Relaxed structures from a DFT study of Sn on In's site next to a vacancy of Ga in InGaAs2 (P-4m2)

They can include metastable forms and reference structures, such as a clean host or a free molecule. Learned potentials proposed many of the starting structures, and made any amorphous part.

A periodic cell (As128Ga63In63Sn, charge -1, net moment 1 μB), relaxed in HSE06:
255
Lattice="-16.6389 0 11.8529 16.6389 0 11.8529 0 16.6389 -11.8529" pbc="T T T"
In 0.039 16.636 -11.817
As 0.025 14.545 -10.236
Ga -2.056 14.546 -8.896
Ga 2.082 14.589 -8.794
As -2.072 16.636 -7.49
In 0.01 12.46 -5.95
Sn 0.092 16.611 -5.977
In 0.003 8.313 -5.92
In -4.17 16.637 -5.902
As 4.164 14.583 -4.367
As 0.008 6.238 -4.317
As -4.165 10.395 -4.333
As -0.001 10.402 -4.327
As 4.163 10.393 -4.327
As -4.174 14.547 -4.331
As -8.324 14.556 -4.33
As -0.007 14.555 -4.338
As 8.321 14.566 -4.339
Ga -2.077 6.24 -2.957
Ga -2.084 10.398 -2.966
Ga 2.084 10.391 -2.959
Ga 6.241 10.393 -2.957
Ga -10.402 14.566 -2.951
Ga -6.251 14.557 -2.957
Ga -2.105 14.57 -2.96
Ga 2.114 14.568 -2.976
Ga 6.234 14.566 -2.98
Ga 10.397 14.562 -2.964
Ga 2.088 6.222 -2.934
As -2.079 8.324 -1.593
As 2.082 8.319 -1.586
As -6.245 12.477 -1.591
As -2.077 12.484 -1.602
As 2.075 12.486 -1.607
As 6.235 12.486 -1.604
As -10.405 16.635 -1.586
In -4.155 4.159 0.008
In 0.029 4.188 0.03
In -4.163 8.321 -0.003
In 0 8.319 0.009
In 4.16 8.293 0.019
In 8.316 8.312 0.005
In -12.486 12.511 0.028
In -8.327 12.487 0.008
In -4.16 12.484 -0.002
In 0.002 12.487 0
In 4.158 12.48 -0.005
In 8.314 12.48 -0.003
In 12.483 12.484 0.006
In 4.191 4.042 0.11
As -4.173 2.075 1.609
As -0.065 2.096 1.602
As -8.329 6.237 1.589
As -4.166 6.244 1.595
As 4.144 6.225 1.602
As 8.315 6.235 1.597
As 0.018 6.266 1.62
As -12.478 10.399 1.591
As -8.324 10.397 1.594
As -4.158 10.403 1.594
As 0.001 10.411 1.594
As 4.156 10.401 1.589
As 8.315 10.4 1.594
As 12.479 10.396 1.594
As -12.502 14.588 1.612
As -8.328 14.565 1.6
As -4.159 14.563 1.595
As 0.002 14.567 1.595
As 4.158 14.563 1.591
As 8.316 14.564 1.591
As 12.487 14.567 1.607
As 3.985 2.069 1.781
Ga -2.09 2.118 2.985
Ga -6.247 6.241 2.958
Ga -2.076 6.24 2.952
Ga 6.219 6.225 2.96
Ga -10.403 10.399 2.968
Ga -6.241 10.402 2.961
Ga -2.076 10.403 2.966
Ga 2.082 10.412 2.968
Ga 6.232 10.398 2.966
Ga 10.396 10.394 2.96
Ga -10.422 14.574 2.967
Ga -6.247 14.566 2.961
Ga -2.079 14.565 2.965
Ga 2.082 14.57 2.968
Ga 6.237 14.562 2.965
Ga 10.397 14.56 2.962
Ga 2.091 6.196 3.056
As 2.05 3.985 4.094
As 2.026 0.167 4.16
As 6.217 4.141 4.308
As -6.248 4.165 4.333
As -10.402 8.314 4.331
As -6.242 8.321 4.33
As -2.076 8.322 4.331
As 2.082 8.343 4.33
As 6.234 8.318 4.327
As 10.397 8.314 4.328
As -14.546 12.45 4.331
As -10.399 12.48 4.329
As -6.239 12.483 4.331
As -2.077 12.485 4.335
As 2.08 12.494 4.334
As 6.235 12.482 4.331
As 10.394 12.477 4.327
As 14.556 12.47 4.33
As -2.076 4.183 4.355
In 4.057 0.004 5.833
In 0.129 4.204 5.81
In 4.033 4.163 5.791
In -8.319 0.001 5.932
In 8.279 0.003 5.905
In -12.483 4.153 5.942
In -8.325 4.162 5.931
In -4.161 4.175 5.923
In 8.283 4.159 5.902
In 12.473 4.157 5.926
In -12.479 8.31 5.932
In -8.321 8.318 5.928
In -4.156 8.325 5.92
In 0.01 8.314 5.928
In 4.154 8.319 5.928
In 8.31 8.317 5.922
In 12.476 8.312 5.924
In -12.474 12.473 5.932
In -8.323 12.481 5.925
In -4.159 12.485 5.928
In 0.003 12.485 5.935
In 4.157 12.486 5.933
In 8.315 12.478 5.927
In 12.474 12.469 5.921
As 4.152 2.091 7.446
As -12.483 2.081 7.543
As -8.322 2.082 7.524
As -4.168 2.09 7.517
As 0.008 2.087 7.453
As 8.315 2.081 7.508
As 12.483 2.08 7.53
As -12.48 6.236 7.532
As -8.323 6.241 7.527
As -4.162 6.248 7.522
As 0.001 6.217 7.508
As 4.15 6.207 7.479
As 8.316 6.232 7.513
As 12.48 6.235 7.526
As -8.318 10.401 7.523
As -4.16 10.403 7.522
As 0 10.398 7.524
As 4.159 10.402 7.524
As 8.313 10.398 7.522
As -4.155 14.565 7.529
As 0.009 14.564 7.535
As 4.158 14.562 7.531
Ga 2.108 2.065 8.84
Ga 6.215 2.083 8.845
Ga -14.562 2.083 8.931
Ga -10.396 2.081 8.911
Ga -6.244 2.082 8.893
Ga -2.076 2.065 8.858
Ga 10.391 2.081 8.883
Ga 14.567 2.083 8.902
Ga -10.401 6.228 8.907
Ga -6.24 6.243 8.889
Ga -2.072 6.236 8.874
Ga 2.087 6.241 8.863
Ga 6.221 6.231 8.861
Ga 10.392 6.237 8.886
Ga -6.239 10.401 8.892
Ga -2.078 10.401 8.89
Ga 2.081 10.406 8.895
Ga 6.233 10.406 8.897
Ga 10.391 10.399 8.889
Ga -2.071 14.564 8.9
Ga 2.087 14.58 8.919
As 2.083 0.005 10.244
As 6.235 0.009 10.238
As -2.067 4.146 10.234
As 2.074 4.147 10.224
As 6.231 4.153 10.237
As 2.081 8.315 10.25
As 6.232 8.311 10.244
As -6.238 -0.001 10.256
As -2.076 0.005 10.253
As 10.402 0.003 10.259
As -14.519 4.157 10.303
As -10.415 4.158 10.278
As -6.237 4.163 10.256
As 10.4 4.157 10.26
As 14.571 4.161 10.275
As -10.403 8.317 10.264
As -6.242 8.322 10.26
As -2.078 8.314 10.252
As 10.394 8.318 10.256
As -6.238 12.484 10.262
As -2.077 12.479 10.263
As 2.083 12.483 10.267
As 6.23 12.483 10.269
In 0.008 0.003 11.847
In 4.164 0.002 11.844
In 8.311 0.003 11.842
In -4.149 4.152 11.838
In 0.009 4.154 11.837
In 4.15 4.154 11.831
In 8.307 4.159 11.841
In -4.157 8.315 11.849
In 0.003 8.314 11.846
In 4.158 8.321 11.848
In 8.309 8.319 11.846
In -8.322 0.008 11.852
In -4.16 0.004 11.851
In 12.487 0.003 11.855
In -12.431 0.12 11.947
In -8.322 4.153 11.851
In 0.004 12.481 11.861
As -8.302 2.08 13.448
As -4.147 2.081 13.447
As 0.006 2.081 13.444
As 4.157 2.082 13.441
As 8.31 2.081 13.443
As -4.155 6.232 13.441
As 0.002 6.231 13.44
As 4.154 6.232 13.436
As 0.003 10.39 13.446
Ga -10.46 2.083 14.707
Ga -6.235 2.081 14.809
Ga -2.072 2.079 14.816
Ga 2.082 2.08 14.818
Ga 6.233 2.081 14.817
Ga 10.383 2.085 14.821
Ga -6.243 6.231 14.808
Ga -2.078 6.232 14.812
Ga 2.08 6.228 14.814
Ga 6.231 6.234 14.813
Ga -2.077 10.387 14.812
Ga 2.084 10.38 14.816
As -10.43 0.021 16.162
As -6.25 0.003 16.187
As -2.08 0.003 16.19
As 2.081 0.006 16.192
As 6.237 0.003 16.188
As 10.403 0 16.186
As -6.246 4.157 16.186
As -2.078 4.157 16.188
As 2.079 4.155 16.19
As 6.232 4.159 16.188
As -2.077 8.311 16.186
As 2.08 8.303 16.186
In -4.169 0.003 17.78
In 0 0.004 17.791
In 4.16 0.007 17.795
In -0.001 4.159 17.79
As 0.007 2.082 19.389
As -2.06 0.006 22.132
As 2.124 0.006 22.155

A periodic cell (As128Ga63In63Sn, charge -2), relaxed in HSE06:
255
Lattice="-16.6389 0 11.8529 16.6389 0 11.8529 0 16.6389 -11.8529" pbc="T T T"
As 0.02 14.586 -10.257
Ga -2.04 14.554 -8.892
Ga 2.065 14.6 -8.8
Sn 0.088 16.612 -5.992
In 4.062 16.631 -6
In 0.002 8.309 -5.916
In 0.009 12.46 -5.949
In 4.159 12.475 -5.922
As 4.17 14.574 -4.352
As 0.005 6.236 -4.314
As -4.163 10.395 -4.331
As -0.001 10.401 -4.326
As 4.162 10.393 -4.327
As -8.325 14.559 -4.33
As -4.171 14.554 -4.336
As -0.008 14.558 -4.342
As 8.318 14.565 -4.338
Ga -2.081 6.227 -2.951
Ga -2.083 10.391 -2.961
Ga 2.083 10.384 -2.955
Ga 6.241 10.39 -2.957
Ga -6.248 14.559 -2.961
Ga -2.103 14.567 -2.963
Ga 2.11 14.566 -2.975
Ga 6.237 14.56 -2.971
Ga 10.394 14.562 -2.967
Ga 2.08 6.203 -2.918
Ga -10.405 14.573 -2.949
As -2.075 8.318 -1.59
As 2.079 8.313 -1.584
As -6.245 12.479 -1.592
As -2.076 12.482 -1.602
As 2.074 12.483 -1.605
As 6.239 12.48 -1.598
In -8.324 8.322 0
In -4.158 8.313 0.001
In 0.002 8.289 0.021
In 4.158 8.287 0.021
In 8.316 8.311 0.003
In -12.49 12.519 0.03
In -8.328 12.49 0.008
In -4.16 12.481 -0.001
In 0.001 12.478 0.003
In 4.157 12.478 -0.003
In 8.318 12.479 0.001
In 12.487 12.492 0.009
In -0.02 0.133 0.087
In -0.016 4.046 0.094
In 4.165 4.039 0.106
As -4.17 2.074 1.607
As -8.324 6.237 1.592
As -4.156 6.235 1.594
As 0.021 6.222 1.604
As 4.142 6.221 1.605
As 8.314 6.234 1.596
As -12.481 10.403 1.593
As -8.323 10.401 1.597
As -4.156 10.4 1.594
As 0.002 10.399 1.592
As 4.155 10.399 1.59
As 8.315 10.398 1.596
As 12.48 10.399 1.594
As -12.508 14.595 1.613
As -8.332 14.568 1.599
As -4.16 14.563 1.594
As 0.001 14.564 1.594
As 4.159 14.564 1.591
As 8.32 14.564 1.594
As 12.494 14.574 1.607
As 0.184 2.084 1.78
As 3.99 2.072 1.79
Ga -1.997 2.12 2.847
Ga -6.236 6.238 2.955
Ga -2.056 6.231 2.954
Ga 6.217 6.219 2.962
Ga -10.406 10.401 2.969
Ga -6.24 10.402 2.962
Ga -2.073 10.4 2.968
Ga 2.079 10.412 2.972
Ga 6.231 10.397 2.967
Ga 10.397 10.395 2.961
Ga -10.429 14.582 2.968
Ga -6.25 14.567 2.959
Ga -2.08 14.565 2.966
Ga 2.081 14.572 2.969
Ga 6.239 14.563 2.965
Ga 10.407 14.563 2.96
Ga 2.083 6.187 3.06
As 2.094 3.992 4.126
As 2.052 0.162 4.184
As -2.062 0.019 4.332
As 6.221 4.144 4.318
As -6.24 4.162 4.331
As -2.065 4.156 4.318
As -10.404 8.314 4.333
As -6.24 8.319 4.329
As -2.073 8.32 4.329
As 2.08 8.343 4.329
As 6.232 8.317 4.328
As 10.396 8.314 4.328
As -14.551 12.456 4.327
As -10.403 12.483 4.329
As -6.241 12.483 4.329
As -2.077 12.485 4.334
As 2.079 12.496 4.335
As 6.234 12.483 4.334
As 10.396 12.479 4.328
As 14.556 12.47 4.329
In 0.129 4.202 5.788
In 4.043 4.194 5.82
In -8.312 0.003 5.929
In -4.146 0.001 5.93
In 8.279 0.004 5.905
In -12.481 4.153 5.944
In -8.317 4.161 5.927
In -4.133 4.168 5.9
In 8.287 4.161 5.902
In 12.473 4.158 5.926
In -12.481 8.305 5.938
In -8.319 8.316 5.927
In -4.152 8.322 5.92
In 0.011 8.313 5.929
In 4.151 8.321 5.93
In 8.308 8.318 5.922
In 12.475 8.312 5.925
In -8.326 12.481 5.924
In -4.161 12.484 5.926
In 0.003 12.488 5.938
In 4.155 12.492 5.939
In 8.316 12.481 5.927
In 12.477 12.471 5.922
As 0.01 2.088 7.445
As -12.485 2.081 7.544
As -8.321 2.082 7.523
As -4.163 2.089 7.508
As 4.16 2.096 7.451
As 8.312 2.083 7.508
As 12.476 2.081 7.523
As -12.486 6.232 7.539
As -8.323 6.239 7.526
As -4.158 6.239 7.514
As 0.001 6.211 7.502
As 4.163 6.227 7.504
As 8.317 6.236 7.516
As 12.479 6.237 7.525
As -8.318 10.4 7.522
As -4.159 10.401 7.521
As 0 10.399 7.525
As 4.159 10.406 7.526
As 8.314 10.4 7.523
As -4.16 14.561 7.524
As 0.005 14.565 7.537
As 4.152 14.568 7.538
Ga -2.071 2.065 8.849
Ga 2.11 2.066 8.834
Ga 6.212 2.084 8.849
Ga -14.561 2.082 8.947
Ga -10.398 2.082 8.911
Ga -6.238 2.082 8.885
Ga 10.387 2.081 8.88
Ga 14.552 2.083 8.906
Ga -10.403 6.223 8.907
Ga -6.235 6.239 8.883
Ga -2.068 6.237 8.87
Ga 2.084 6.246 8.864
Ga 6.229 6.243 8.876
Ga 10.392 6.236 8.886
Ga -6.237 10.402 8.892
Ga -2.078 10.406 8.894
Ga 2.08 10.414 8.899
Ga 6.233 10.412 8.899
Ga 10.393 10.398 8.891
Ga -2.079 14.573 8.899
Ga 2.078 14.6 8.933
As 2.081 0.006 10.243
As 6.236 0.008 10.242
As -2.067 4.146 10.231
As 2.073 4.148 10.223
As 6.234 4.157 10.242
As -10.418 0.001 10.272
As -6.241 0.001 10.255
As -2.077 0.005 10.25
As 10.398 0.001 10.256
As -14.56 4.149 10.323
As -10.425 4.157 10.282
As -6.239 4.162 10.254
As 10.399 4.158 10.258
As 14.578 4.16 10.274
As -10.404 8.315 10.264
As -6.241 8.32 10.257
As -2.078 8.315 10.251
As 2.079 8.32 10.253
As 6.238 8.322 10.255
As 10.398 8.319 10.258
As -6.236 12.484 10.263
As -2.076 12.484 10.263
As 2.079 12.491 10.269
As 6.228 12.489 10.271
In -4.161 0.003 11.849
In 0.007 0.001 11.845
In 4.162 0.002 11.843
In 8.313 0.004 11.843
In 12.488 0.012 11.845
In -8.327 4.152 11.849
In -4.149 4.152 11.835
In 0.008 4.156 11.836
In 4.15 4.156 11.83
In 8.311 4.158 11.842
In -4.157 8.318 11.848
In 0.002 8.322 11.849
In -8.329 0.012 11.851
In -12.463 0.129 11.942
In 12.488 4.148 11.852
In 4.157 8.325 11.85
In 0.002 12.508 11.871
As -8.3 2.081 13.45
As -4.145 2.082 13.445
As 0.006 2.081 13.443
As 4.155 2.082 13.441
As 8.308 2.081 13.446
As -4.154 6.233 13.439
As 0.002 6.234 13.439
As 4.155 6.234 13.438
As 0.001 10.4 13.445
Ga -10.461 2.088 14.71
Ga -6.233 2.082 14.807
Ga -2.071 2.079 14.816
Ga 2.082 2.08 14.819
Ga 6.233 2.081 14.815
Ga 10.394 2.085 14.808
Ga -6.244 6.231 14.806
Ga -2.077 6.231 14.813
Ga 2.08 6.228 14.816
Ga 6.234 6.235 14.813
Ga -2.075 10.389 14.814
Ga 2.08 10.383 14.819
As -10.429 0.024 16.169
As -6.249 0.004 16.185
As -2.078 0.003 16.191
As 2.081 0.008 16.194
As 6.239 0.003 16.189
As 10.409 0.003 16.184
As -6.242 4.159 16.184
As -2.076 4.157 16.189
As 2.079 4.155 16.192
As 6.234 4.159 16.189
As -2.077 8.31 16.187
As 2.08 8.304 16.187
In -4.17 0.003 17.779
In -0.001 0.009 17.797
In 4.161 0.009 17.798
In 0 4.155 17.796
As 0.004 2.082 19.396
As -2.062 0.001 22.122
As 2.079 0.014 22.175

A periodic cell (As128Ga63In63Sn, charge -1, net moment 1 μB), relaxed in DD-r2SCAN (8% exact exchange):
255
Lattice="-16.578 0 11.8196 16.578 0 11.8196 0 16.578 -11.8196" pbc="T T T"
As 0.024 14.495 -10.206
Ga -2.046 14.493 -8.87
Ga 2.074 14.53 -8.771
Sn 0.09 16.548 -5.961
In 0.003 8.281 -5.904
In 0.011 12.412 -5.933
In -4.154 16.576 -5.888
As 4.151 14.528 -4.35
As 0.009 6.214 -4.301
As -4.149 10.356 -4.318
As 0 10.363 -4.312
As 4.149 10.354 -4.312
As -8.292 14.502 -4.316
As -4.157 14.494 -4.317
As -0.007 14.499 -4.321
As 8.292 14.513 -4.323
Ga -2.077 10.359 -2.958
Ga 2.078 10.353 -2.951
Ga -6.226 14.503 -2.95
Ga -2.097 14.515 -2.952
Ga 2.107 14.514 -2.967
Ga 6.214 14.512 -2.971
Ga 10.361 14.509 -2.956
Ga -2.067 6.216 -2.947
Ga 2.08 6.197 -2.924
Ga 6.219 10.354 -2.949
Ga -10.362 14.512 -2.944
As -2.072 8.294 -1.593
As 2.075 8.288 -1.586
As -6.221 12.431 -1.591
As -2.069 12.438 -1.602
As 2.068 12.44 -1.607
As 6.214 12.439 -1.603
As -10.366 16.573 -1.587
As -6.214 16.576 -1.597
In -4.138 4.143 0.007
In 0.026 4.154 0.042
In -4.148 8.29 -0.003
In 0.001 8.288 0.008
In 4.145 8.263 0.018
In 8.286 8.281 0.005
In -8.295 12.441 0.007
In -4.144 12.438 -0.002
In 0.002 12.441 -0.001
In 4.143 12.434 -0.005
In 8.284 12.434 -0.003
In 12.439 12.438 0.006
In -12.439 12.465 0.027
In 0.041 0.017 0.051
In 4.174 4.028 0.106
As -4.153 2.068 1.608
As -0.02 2.092 1.636
As -8.298 6.214 1.588
As -4.15 6.221 1.593
As 0.015 6.241 1.613
As 4.129 6.202 1.599
As 8.285 6.211 1.596
As -12.432 10.36 1.59
As -8.292 10.359 1.593
As -4.142 10.364 1.593
As 0.002 10.372 1.592
As 4.142 10.363 1.588
As 8.285 10.361 1.593
As 12.435 10.358 1.593
As -12.455 14.534 1.611
As -8.297 14.511 1.598
As -4.143 14.509 1.594
As 0.002 14.514 1.593
As 4.144 14.51 1.589
As 8.287 14.51 1.59
As 12.442 14.514 1.606
As 3.979 2.061 1.773
Ga -6.223 6.218 2.949
Ga -2.067 6.218 2.944
Ga -6.229 2.078 2.959
Ga -2.065 2.112 2.963
Ga 2.079 6.179 3.041
Ga 6.196 6.203 2.951
Ga -10.364 10.36 2.959
Ga -6.217 10.363 2.952
Ga -2.067 10.365 2.957
Ga 2.074 10.376 2.959
Ga 6.21 10.36 2.957
Ga 10.359 10.356 2.951
Ga -10.383 14.519 2.958
Ga -6.223 14.512 2.952
Ga -2.071 14.511 2.957
Ga 2.075 14.517 2.959
Ga 6.215 14.509 2.956
Ga 10.361 14.507 2.953
As 2.021 0.157 4.149
As 2.04 3.983 4.086
As -2.065 0 4.342
As -6.224 4.149 4.316
As 6.195 4.125 4.289
As -2.071 4.166 4.336
As -10.364 8.283 4.315
As -6.219 8.29 4.313
As -2.068 8.292 4.314
As 2.074 8.315 4.314
As 6.212 8.288 4.311
As 10.36 8.283 4.312
As -14.492 12.401 4.315
As -10.36 12.433 4.313
As -6.215 12.437 4.315
As -2.068 12.44 4.319
As 2.073 12.449 4.318
As 6.213 12.437 4.315
As 10.357 12.432 4.311
As 14.504 12.423 4.313
In 4.046 0.001 5.817
In 4.023 4.145 5.776
In 0.122 4.191 5.795
In -8.288 0.001 5.915
In 8.25 0.003 5.888
In -12.436 4.137 5.925
In -8.294 4.146 5.914
In 8.253 4.143 5.885
In 12.428 4.142 5.91
In -4.145 4.159 5.905
In -12.433 8.278 5.916
In -8.29 8.287 5.911
In -4.14 8.295 5.904
In 0.01 8.284 5.911
In 4.139 8.288 5.91
In 8.28 8.286 5.904
In 12.432 8.281 5.907
In -12.427 12.426 5.915
In -8.291 12.435 5.908
In -4.142 12.44 5.912
In 0.004 12.439 5.919
In 4.142 12.44 5.917
In 8.285 12.432 5.909
In 12.429 12.423 5.903
As 0.008 2.081 7.435
As 4.139 2.081 7.429
As -12.436 2.072 7.525
As -8.291 2.074 7.506
As -4.152 2.082 7.498
As 8.287 2.073 7.49
As 12.439 2.072 7.512
As -12.434 6.212 7.515
As -8.292 6.218 7.508
As -4.147 6.225 7.504
As 0 6.196 7.491
As 4.136 6.184 7.46
As 8.287 6.209 7.495
As 12.436 6.212 7.509
As -8.287 10.363 7.505
As -4.144 10.365 7.504
As 0 10.361 7.507
As 4.144 10.363 7.506
As 8.284 10.36 7.503
As -4.137 14.513 7.513
As 0.01 14.511 7.518
As 4.143 14.509 7.515
Ga -2.068 2.058 8.832
Ga 2.101 2.057 8.815
Ga 6.195 2.074 8.82
Ga -2.065 6.213 8.85
Ga 2.079 6.218 8.837
Ga 6.2 6.207 8.836
Ga -14.507 2.075 8.908
Ga -10.357 2.073 8.886
Ga -6.22 2.074 8.867
Ga 10.355 2.073 8.858
Ga 14.515 2.075 8.879
Ga -10.362 6.205 8.881
Ga -6.216 6.22 8.864
Ga 10.356 6.213 8.861
Ga -6.215 10.363 8.867
Ga -2.07 10.363 8.865
Ga 2.074 10.368 8.87
Ga 6.211 10.368 8.871
Ga 10.354 10.36 8.863
Ga -2.06 14.513 8.878
Ga 2.08 14.528 8.896
As -2.067 0.005 10.219
As 2.076 0.005 10.21
As 6.213 0.009 10.205
As 10.365 0.003 10.227
As -10.377 4.143 10.244
As -6.214 4.148 10.223
As -2.059 4.131 10.201
As 2.067 4.132 10.191
As 6.209 4.138 10.204
As 10.363 4.141 10.227
As 14.52 4.145 10.244
As -10.364 8.286 10.231
As -6.219 8.291 10.227
As -2.071 8.284 10.22
As 2.075 8.284 10.217
As 6.21 8.28 10.211
As 10.357 8.288 10.223
As -6.215 12.438 10.23
As -2.069 12.434 10.231
As 2.077 12.437 10.234
As 6.208 12.437 10.236
As -14.471 4.142 10.272
In -8.29 0.007 11.818
In -4.144 0.003 11.817
In 0.009 0.003 11.813
In 4.149 0.002 11.81
In 8.282 0.004 11.809
In 12.443 0.004 11.822
In -8.292 4.137 11.817
In -4.133 4.137 11.805
In 0.009 4.139 11.804
In 4.136 4.139 11.797
In 8.278 4.143 11.808
In -4.142 8.285 11.815
In 0.004 8.284 11.812
In 4.144 8.29 11.814
In 8.279 8.288 11.812
In 0.005 12.437 11.828
In -12.387 0.118 11.91
As -8.267 2.071 13.413
As -4.129 2.073 13.413
As 0.008 2.073 13.409
As 4.144 2.074 13.407
As 8.282 2.073 13.409
As -4.139 6.209 13.406
As 0.002 6.208 13.406
As 4.139 6.209 13.402
As 0.004 10.352 13.411
Ga -10.418 2.074 14.664
Ga -6.209 2.073 14.767
Ga -2.062 2.071 14.774
Ga 2.076 2.072 14.776
Ga 6.212 2.073 14.776
Ga -6.219 6.208 14.766
Ga -2.069 6.208 14.77
Ga 2.073 6.204 14.772
Ga 6.209 6.211 14.771
Ga -2.068 10.349 14.77
Ga 2.077 10.339 14.774
As -10.39 0.02 16.112
As -6.226 0.003 16.138
As -2.071 0.003 16.141
As 2.074 0.006 16.143
As 6.215 0.002 16.139
As 10.366 0 16.136
As -6.222 4.141 16.136
As -2.07 4.141 16.139
As 2.072 4.139 16.141
As 6.21 4.143 16.139
As -2.069 8.28 16.137
As 2.074 8.271 16.137
In -4.152 0.003 17.731
In 0 0.005 17.741
In 4.146 0.007 17.745
In 0 4.143 17.74
As 0.008 2.074 19.339
As -2.047 0.008 22.07
As 2.112 0.007 22.091
